DFT results

r²SCAN gives Ge<sub>2</sub>Ni<sub>5</sub>Sr (Immm) a single-crystal elastic constant C44 of 36.0 GPa, a single-crystal elastic constant C55 of 84.6 GPa and a single-crystal elastic constant C66 of 55.5 GPa. r2SCAN+rVV10 gives PbTe<sub>3</sub> (I4/mmm) an unscreened Drude plasma frequency ħω_p of 7.87 eV, a minimum principal-axis bare plasma energy ħω_p,min of 7.53 eV, a lowest plasmon energy of 5.38 eV, a localised surface plasmon Q factor (−ε<sub>1</sub>/ε<sub>2</sub>) for 633 nm light of 0.02, a solar energy absorption of an opaque layer of 22 % and a T<sub>lum</sub> (film thickness 10 nm) of 14 %. r²SCAN gives magnesium boron nitride (P6<sub>3</sub>/mmc) a dE_g/dP of 12.3 meV/GPa, a computed derivative of the band gap with respect to ln V of -1.33 eV, a computed direct-gap volume deformation potential a<sub>V</sub> of -1.33 eV and a bulk modulus −V(∂P/∂V) of 108 GPa. r²SCAN predicts that LaPt<sub>2</sub>Zn<sub>3</sub> (C2/m) has a real relative permittivity (n² − k²) at 633 nm of -9.9 and an absorptive part ε<sub>2</sub> of the complex permittivity for 633 nm light of 17.